Computed values

At the PBEsol ΔSCF on r2SCAN+rVV10 geometries level, a C atom (in C4F4; bonded to 2 F and C, and to O of the surface) of reacted hexafluorobutadiene (split into C4F4 (on O and Zr) and 2 × F (on Zr)) on pristine monoclinic ZrO2(-111) (coverage 0.75 per nm²) (remark: its lab check passed, but had no case like this; other products may be lower) shows a binding energy E_b of the carbon 1s level with respect to the vacuum level of the surface without adsorbates (calibrated to one measured line) of 295.88 eV.
At the PBEsol ΔSCF on r2SCAN+rVV10 geometries level, a C atom (bonded to 3 H and C; one of 4 alike) of intact adsorbed Hf(NEtMe)4 on bare α-Al2O3(0001) (coverage 0.73 per nm²) (remark: its lab check passed, but had no case like this) shows a binding energy E_b of the carbon 1s level with respect to the vacuum level of the surface without adsorbates (calibrated to one measured line) of 289.59 eV.
According to PBEsol ΔSCF on r2SCAN+rVV10 geometries, a C atom (in CH3; bonded to 3 H, and to 3 W of the surface) of the adsorbed product of the step SiMe3* → SiMe2* + Me* (earlier: SiMe3(NMe2) dissociates at its bond to NMe2) on clean (110) surface of tungsten (coverage 0.88 per nm²) (remark: its lab check passed, but had no case like this; the product may have lower forms) has a C 1s BE (vs. E_F, one-point calibration to experiment) of 284.64 eV.
According to HSE06 ΔSCF on r2SCAN+rVV10 geometries, a C atom (bonded to H, C and N; one of 2 alike) of intact adsorbed 1,3-dimethylimidazol-2-ylidene on amorphous SiO2 with 4.1 OH per nm² (coverage 0.69 per nm²) (remark: its lab check passed, but had no case like this; one small patch, and a learned potential made the glass; the surface is metastable, as it has a lower form; at best metastable, as a reacted form is lower) has a binding energy E_b of the carbon 1s level with respect to the vacuum level of the surface without adsorbates (calibrated to one measured line) of 292.19 eV.
At the r2SCAN ΔSCF on r2SCAN+rVV10 geometries level, a C atom (in a molecule with no bond to the surface; bonded to 3 H and Si; one of 3 alike) of intact adsorbed SiMe3(NMe2) on (2×1)-reconstructed Si(100) surface with one Si–OH and one Si–H per dimer, all Si–OH on the same side of the row (coverage 0.85 per nm²) (remark: its lab check passed, but had no case like this) shows a binding energy E_b of the carbon 1s level with respect to the vacuum level of the surface without adsorbates (calibrated to one measured line) of 289.15 eV.
According to HSE06 ΔSCF on r2SCAN+rVV10 geometries, a C atom (bonded to 3 H and C) of intact adsorbed acetic acid on aminated m-HfO2(001) with 3.8 bridging NH2/nm² and 3.8 bridging OH/nm² (coverage 0.95 per nm²) (remark: its lab check passed, but had no case like this; the surface is metastable, as it has a lower form; at best metastable, as a reacted form is lower; a bond of the surface opens) has a binding energy E_b of the carbon 1s level with respect to the vacuum level of the surface without adsorbates (calibrated to one measured line) of 289.75 eV.
At the RPBE ΔSCF on r2SCAN+rVV10 geometries level, a C atom (bonded to 2 H and 2 C; one of 2 alike) of intact adsorbed BuSH on Ru(0001) surface with a 1/4 ML p(2×2) oxygen adlayer in hcp hollow sites (coverage 0.99 per nm²) (remark: its lab check passed, but had no case like this; the hole is probably overscreened in this small cell) shows a C 1s BE (vs. E_F, one-point calibration to experiment) of 284.81 eV.
At the PBEsol ΔSCF on r2SCAN+rVV10 geometries level, a C atom (in C3H9Si; bonded to 3 H and Si, and to Mo of the surface; one of 2 alike) of reacted SiMe3Cl (split into C3H9Si (on Mo) and Cl (on Mo)) on clean (110) surface of molybdenum (coverage 0.89 per nm²) (remark: its lab check passed, but had no case like this; other products may be lower) shows a C 1s BE (vs. E_F, one-point calibration to experiment) of 284.00 eV.
At the PBEsol ΔSCF on r2SCAN geometries level, a C atom (bonded to 1 Hf at 2.23 Å and 5 Ta at 2.23 to 2.41 Å; in the electrode's outer plane) in a stack of TaC(001)/m-HfO2(001)/TaC(001) stack (remark: atoms' shifts narrowly missed their lab check; one small model of the interface) shows a C 1s BE (vs. E_F, calibrated to one measured line) of 283.19 eV, an E_B(C 1s) − mean E_B(C 1s, electrode interior) of -0.15 eV, an initial-state ΔBE(C 1s) vs. mean line in the electrode interior of -0.14 eV and a C 1s final-state shift (screening part only) relative to the electrode-interior mean of -0.01 eV.
At the RPBE ΔSCF on r2SCAN+rVV10 geometries level, a C atom (in C5O5W; bonded to O and W, and to 3 Co of the surface) of reacted W(CO)6 (split into C5O5W (on Co) and CO (on Co)) on bare Co(0001) (coverage 1.19 per nm²) (remark: its lab check passed, but had no case like this; other products may be lower) shows a C 1s BE (vs. E_F, one-point calibration to experiment) of 285.21 eV.
According to HSE06 ΔSCF on r2SCAN+rVV10 geometries, a C atom (bonded to 3 H and C; one of 3 alike) of gaseous triethylphosphine (PEt3) (isolated molecule) has a C 1s binding energy (referenced to the vacuum level, calibrated to one measured line) of 290.50 eV and a C 1s CLS relative to C coordinated to 4 H in an isolated CH4 molecule of -0.34 eV.
At the PBEsol ΔSCF on r2SCAN+rVV10 geometries level, a C atom (in CH3; bonded to 3 H, and to Ir of the surface) of the adsorbed product of the step GaMe3 → GaMe2* + Me* on clean (111) surface of iridium (coverage 0.98 per nm²) (remark: its lab check passed, but had no case like this; the product may have lower forms) shows a C 1s BE (vs. E_F, one-point calibration to experiment) of 282.82 eV.
According to r2SCAN ΔSCF on r2SCAN+rVV10 geometries, a C atom (bonded to 2 N and C) of gaseous N,N'-dimethylacetamidine (HMe-amd) (isolated molecule) has a C 1s binding energy (referenced to the vacuum level, calibrated to one measured line) of 292.06 eV, a C 1s CLS relative to C coordinated to 4 H in an isolated CH4 molecule of 1.22 eV, a ΔBE_initial(C 1s) vs. C bonded to 4 H in CH4(g) of 2.17 eV and a final-state contribution to the C 1s core-level shift relative to C bonded to 4 H in gas-phase CH4 of -0.95 eV.
At the RPBE ΔSCF on r2SCAN+rVV10 geometries level, a C atom (bonded to 3 H and Al) of gaseous dichloro(methyl)aluminium (AlMeCl2) (isolated molecule) (remark: its lab check passed, but lacked some of these elements) shows a C 1s binding energy (referenced to the vacuum level, calibrated to one measured line) of 290.34 eV and a C 1s CLS relative to C coordinated to 4 H in an isolated CH4 molecule of -0.50 eV.
According to r2SCAN ΔSCF on r2SCAN+rVV10 geometries, a C atom (bonded to 3 H and N; one of 4 alike) of intact adsorbed SiMe2(NMe2)2 on bare a-InGaZnO4 (coverage 0.86 per nm²) (remark: its lab check passed, but had no case like this; one small patch, and a learned potential made the glass) has a binding energy E_b of the carbon 1s level with respect to the vacuum level of the surface without adsorbates (calibrated to one measured line) of 291.94 eV.
At the r2SCAN ΔSCF on r2SCAN+rVV10 geometries level, a C atom (bonded to N and 2 C; C-N 1.37 Å, C-C 1.41 to 1.45 Å) of intact adsorbed benzotriazole on clean RuAl(110) slab (coverage 1.00 per nm²) (remark: its lab check passed, but had no case like this) shows a C 1s BE (vs. E_F, one-point calibration to experiment) of 284.96 eV.
At the PBEsol ΔSCF on r2SCAN+rVV10 geometries level, a C atom (in C2H5Zn; bonded to 3 H and C) of the adsorbed product of the step O-H* + ZnEt2 → O-ZnEt* + C2H6 on hydroxyl-covered wurtzite-type ZnO(0001) bearing 5.6 bridge-bonded OH groups per square nanometer (coverage 0.92 per nm²) (remark: its lab check passed, but had no case like this; the slab has an unscreened polarization field; the slab's own field lowers the top's lines by roughly 0.2 eV against the substrate's; the product may have lower forms) shows a binding energy E_b of the carbon 1s level with respect to the vacuum level of the surface without adsorbates (calibrated to one measured line) of 288.18 eV.
At the r2SCAN ΔSCF on r2SCAN+rVV10 geometries level, a C atom (bonded to 3 H and C) of intact adsorbed acetic acid on bare AlN(10-10) (coverage 1.08 per nm²) (remark: its lab check passed, but had no case like this; at best metastable, as a reacted form is lower) shows a binding energy E_b of the carbon 1s level with respect to the vacuum level of the surface without adsorbates (calibrated to one measured line) of 288.87 eV.
At the HSE06 ΔSCF on r2SCAN+rVV10 geometries level, a C atom (in C4H12NSi; bonded to 3 H and C; one of 3 alike) of the adsorbed product of the step N-H* + SiH2(NHtBu)2 → N-SiH2(NHtBu)* + tBuNH2 on β-Si3N4 (0001) with surface densities of 6.0 nm⁻² for NH2 and 6.0 nm⁻² for NH (coverage 0.67 per nm²) (remark: its lab check passed, but had no case like this; the product may have lower forms) shows a binding energy E_b of the carbon 1s level with respect to the vacuum level of the surface without adsorbates (calibrated to one measured line) of 289.32 eV.
According to RPBE ΔSCF on r2SCAN+rVV10 geometries, a C atom (bonded to 3 H and C; one of 2 alike) of intact adsorbed acetone on pristine (010) facet of Pnma NiSi (smallest lattice constant b) (coverage 0.89 per nm²) (remark: its lab check passed, but had no case like this; the thin slab distorts; the surface is metastable, as it has a lower form) has a C 1s BE (vs. E_F, one-point calibration to experiment) of 284.27 eV.